Computed values

Formula  Space group  Case  Method  Result
orthorhombic Ga3 Ir1 Sr1  Cmcm, no. 63  -  DFT-r2SCAN  D$_{calc}$ 8.12 g/cm³; ΔE vs. competing phases 22 meV per atom; atomisation energy per atom 4.07 eV atom⁻¹; Fermi-level density of states 0.44 per eV per atom
rhombohedral Mo1 Ta2 W4  R-3m, no. 166  -  DFT-r2SCAN  D$_{calc}$ 17.29 g/cm³; ΔE vs. competing phases 0 meV per atom; atomisation energy per atom 7.76 eV atom⁻¹; Fermi-level density of states 0.37 per eV per atom
orthorhombic Al1 Au1 Ca1  Pnma, no. 62  -  DFT-r2SCAN  minimum swap energy ΔE$_{swap}$ over pairs of unlike atoms 0.99 eV
Gd4Bi3  I-43d  -  r2SCAN+rVV10  D$_{calc}$ 9.95 g/cm³; ΔE vs. competing phases -21 meV per atom; atomisation energy per atom 4.56 eV atom⁻¹; Fermi-level density of states 0.21 per eV per atom
HfMoSi  Pnma  (001) surface  DFT-r2SCAN  WF 4.3 eV
A15 Mo$_{3}$Ge  -  (111) facet  DFT-r2SCAN  surface energy per unit area 2.8 J/m2
monoclinic Al1 Mg8  C2/m, no. 12  -  r2SCAN+rVV10  volume per atom 22 Å³ per atom
Ti4N  Cmmm  (110) surface  DFT-r2SCAN  WF 3.9 eV
triclinic Cu1 Gd3 O6  P-1, no. 2  -  r2SCAN+U  E$_{f}$ -3.0 eV atom⁻¹
rhombohedral Fe8 Hf3 Mn1  R3m, no. 160  (10-14) facet  DFT-r2SCAN  surface energy per unit area 2.6 J/m2
BeZnSn2As4  I-4  (211) surface  r2SCAN+rVV10  surface energy per unit area 0.9 J/m2
rhombohedral Ca1 Hf5 O15 Ra4  R-3m, no. 166  (01-18) facet  DFT-r2SCAN  surface energy per unit area 1.2 J/m2
hcp Ni  -  -  DFT-r2SCAN  E$_{f}$ 0.0 eV atom⁻¹
La5Al2  Ibam  (112) surface  DFT-r2SCAN  WF 3.0 eV
tetragonal Sr1 Te2  I4/mcm, no. 140  -  DFT-r2SCAN  D$_{calc}$ 5.39 g/cm³; ΔE vs. competing phases 22 meV per atom; atomisation energy per atom 3.45 eV atom⁻¹
tetragonal Au2 Hg1 Sm2  P4/mbm, no. 127  -  r2SCAN+rVV10  E$_{f}$ -0.8 eV atom⁻¹